LaPd4CuSn2 (R-3m)
functional: DFT (r2SCAN)
n(Cu 3d) per atom summed over filled states: 9.8
occupied Cu 3d band center relative to the Fermi level: -2.44 eV
n(Sn 5s) per atom summed over filled states: 1.4
occupied Sn 5s band center relative to the Fermi level: -8.07 eV
n(Sn 5p) per atom summed over filled states: 2.8
occupied Sn 5p band center relative to the Fermi level: -3.45 eV

hexagonal Cu2RhMg3Y3 (P-62m)
functional: DFT (r2SCAN)
n(Y 4d) per atom summed over filled states: 2.3
occupied Y 4d band center relative to the Fermi level: -1.85 eV
n(Rh 4d) per atom summed over filled states: 8.8
occupied Rh 4d band center relative to the Fermi level: -2.29 eV
n(Cu 3d) per atom summed over filled states: 9.7
occupied Cu 3d band center relative to the Fermi level: -3.26 eV

CsLi2OsBr8 (P-1)
functional: r2SCAN+rVV10
n(Cs 5p) per atom summed over filled states: 6.0
centre of gravity of the occupied Cs 5p states with respect to the top of the valence band: -6.61 eV
n(Os 5d) per atom summed over filled states: 6.1
centre of gravity of the occupied Os 5d states with respect to the top of the valence band: -3.58 eV
n(Br 4p) per atom summed over filled states: 5.4
centre of gravity of the occupied Br 4p states with respect to the top of the valence band: -1.64 eV

cubic InFe4Hf (F-43m)
functional: DFT (r2SCAN)
n(Hf 5d) per atom summed over filled states: 3.3
occupied Hf 5d band center relative to the Fermi level: -2.38 eV
n(Fe 3d) per atom summed over filled states: 6.8
occupied Fe 3d band center relative to the Fermi level: -2.39 eV
n(In 5s) per atom summed over filled states: 1.2
occupied In 5s band center relative to the Fermi level: -6.76 eV

rhombohedral MnGeS3O12 (R3c)
functional: r2SCAN+U
n(Mn 3d) per atom summed over filled states: 5.1
centre of gravity of the occupied Mn 3d states with respect to the top of the valence band: -1.54 eV
n(Ge 4s) per atom summed over filled states: 0.6
centre of gravity of the occupied Ge 4s states with respect to the top of the valence band: -11.45 eV
n(Ge 4p) per atom summed over filled states: 1.1
centre of gravity of the occupied Ge 4p states with respect to the top of the valence band: -8.52 eV

trigonal SnGe2Se3 (P3m1)
functional: r2SCAN+rVV10
n(Sn 5s) per atom summed over filled states: 1.8
centre of gravity of the occupied Sn 5s states with respect to the top of the valence band: -6.16 eV
n(Sn 5p) per atom summed over filled states: 1.8
n(Ge 4s) per atom summed over filled states: 1.9
centre of gravity of the occupied Ge 4s states with respect to the top of the valence band: -7.33 eV
n(Ge 4p) per atom summed over filled states: 2.0

monoclinic SnAu3Sb (P21/m)
functional: r2SCAN+rVV10
n(Au 5d) per atom summed over filled states: 9.7
occupied Au 5d band center relative to the Fermi level: -4.65 eV
n(Sn 5s) per atom summed over filled states: 1.6
occupied Sn 5s band center relative to the Fermi level: -7.43 eV
n(Sn 5p) per atom summed over filled states: 2.7
occupied Sn 5p band center relative to the Fermi level: -3.81 eV

tetragonal ordered Sc3In0.25Al0.75 (P4/mmm)
functional: DFT (r2SCAN)
n(Sc 3d) per atom summed over filled states: 1.9
occupied Sc 3d band center relative to the Fermi level: -1.08 eV
n(In 5s) per atom summed over filled states: 1.2
occupied In 5s band center relative to the Fermi level: -5.92 eV
n(In 5p) per atom summed over filled states: 2.9
occupied In 5p band center relative to the Fermi level: -1.94 eV